tetragonal NiRu (P4/mmm), (110) facet, t_film = 10.9 Å / RPBE / density of states within about 0.2 eV of the Fermi level: 1.490 states/eV per atom
hexagonal O₁₈TlW₆ (P6mm) / r2SCAN (remark: doubtful) / density of states within about 0.4 eV of the Fermi level: 0.079 states/eV per atom
trigonal ordered InAs₀.₅Sb₀.₅ (P3m1), neutral interstitial Cu atom (Cuᵢ), relative to the pure elements, supercell of 36 atoms / LDA (remark: doubtful: it includes the strain energy of another functional's geometry) / formation energy: 1.11 eV
NiFe (R-3m), (11-20) surface, 4.9 Å film / PBE (remark: doubtful: it includes the strain energy of another functional's geometry) / surface energy: 2.61 J/m²
cubic Br₆K₂Pt, Te on the Br site (Te_Br), substituted fraction x = 1/24 / revTPSS (remark: doubtful: it includes the strain energy of another functional's geometry) / substitution energy: 1.93 eV
In2Al2P3As (Pm), neutral Al vacancy (next to 1 As and 3 P), 32-atom cell, from the pure elements / SevenNet-l3i5 (machine-learned potential) / formation energy: 2.38 eV
InGaAu2S6 (P1) / PBE (remark: doubtful: it includes the strain energy of another functional's geometry) / formation energy: -0.23 eV per atom
trigonal ordered Sn₀.₂₅Si₀.₇₅ (P3m1) / LAK / formation energy: 0.20 eV per atom
orthorhombic Ge₂NiPt (Pmn2₁), (100) facet, t_film = 5.4 Å / PET-OMAD-S (machine-learned potential) / surface energy: 1.45 J/m²
monoclinic Ni₄Pd (C2/m), (100) facet, t_film = 7.2 Å / SevenNet-0 (machine-learned potential) / surface energy: 1.61 J/m²
rhombohedral AgInSSe (R3m), (112̄0) facet, t_film = 7.7 Å / LDA / electron affinity: 4.55 eV
trigonal ordered MoSe₁.₅Te₀.₅ (P3m1), Sb on the Mo site (Sb_Mo) (next to 3 Se and 3 Te), substituted fraction x = 1/8 / PBE+D3(BJ) / lattice constant a: 3.365 Å / lattice constant c: 13.14 Å / mean distance from the doped site to its 6 nearest neighbours: 2.855 Å / change in volume per atom: 3.275 %
tetragonal Al₂IrPt (P4/mmm), (110) facet, t_film = 8.2 Å / PET-OMAD-S (machine-learned potential) / surface energy: 1.85 J/m²
SSeSn, 2D slab / r2SCAN (remark: doubtful) / electron affinity: 5.07 eV
Cr2Cl3Br3 (R3), sheet, 1 layer / rev-vdW-DF2 (remark: doubtful) / ionization potential: 6.36 eV
NaCl-type SeSn, (001) facet, t_film = 14.9 Å / PBEsol / surface energy: 0.26 J/m²
tetragonal FeLiP (P4/nmm), Cu on the Fe site (Cu_Fe), substituted fraction x = 1/8 / PBEsol / substitution energy: 0.83 eV
InPS4 (I-4), neutral In vacancy, 30-atom cell / r2SCAN / net spin moment of the cell: 1 μB / largest spin moment on one atom: 0.255 μB
tetragonal CdFPPb (P4/nmm), neutral missing Pb atom (v_Pb), relative to the pure elements, supercell of 32 atoms / r2SCAN+rVV10 / formation energy: 1.99 eV
triclinic ordered Sb₂S₁.₅Te₁.₅ (P1), neutral S-on-Sb antisite (S_Sb) (next to 2 S and 4 Te), relative to the pure elements, supercell of 40 atoms / LDA (remark: doubtful: it includes the strain energy of another functional's geometry) / formation energy: 1.22 eV
InGaTe2, sheet / PBE / ionization potential: 5.34 eV
orthorhombic CoTe₂ / PBE (remark: doubtful) / net magnetic moment: 0.17 μB per atom
L12 FePd₃, (111) facet, t_film = 8.8 Å / LDA (VWN) / density of states within about 0.2 eV of the Fermi level: 0.916 states/eV per atom / spin polarisation near the Fermi level: -47.07 % / largest spin moment on one atom: 3.236 μB
IrO2 (P42/mnm), (100) surface, 6.8 Å film / PBE / density of states within about 0.2 eV of the Fermi level: 0.830 states/eV per atom
monoclinic SSe₂Sn₄Te (Pm), 2D slab, layer count 2 / rev-vdW-DF2 / mean distance to the nearest neighbour: 2.761 Å / height between the outermost atoms: 20.50 Å / mean spacing of the layers: 11.64 Å
rhombohedral BiNaO₆Sr₃ (R3̄c) / PBE+D4 / formation energy: -2.22 eV per atom
alpha-ThSi2-type Si₂Sr, (110) facet, t_film = 10.9 Å / PBEsol+D3(BJ) (remark: doubtful: it includes the strain energy of another functional's geometry) / surface energy: 1.14 J/m²
monoclinic SSeW (Pm) / SevenNet-l3i5+D3(BJ) (machine-learned potential) / formation energy: -0.76 eV per atom
trigonal GeSe₂ (P3̄m1), 2D slab, layer count 2 / rev-vdW-DF2 / work function: 5.76 eV
FeB-type SiTi (Pnma), (100) facet, t_film = 9.7 Å / PET-MAD-S 1.6 (machine-learned potential) / surface energy: 2.66 J/m²
tetragonal AlBa₂O₆Ta (P4/mmm), neutral missing O atom (v_O) (next to 1 Al and 1 Ta), supercell size: 40 atoms / r2SCAN (remark: doubtful: the moment doesn't fit the electron count, so bands are partly filled on this k-mesh) / net spin moment of the cell: 1.109 μB / largest spin moment on one atom: 0.067 μB
orthorhombic Al₆Cu₃IrRu₄ (Amm2), Ga on the Al site (Ga_Al) (site 3 of 6), 16.7% Ga doping / LDA (VWN) / density of states within about 0.4 eV of the Fermi level: 0.500 states/eV per atom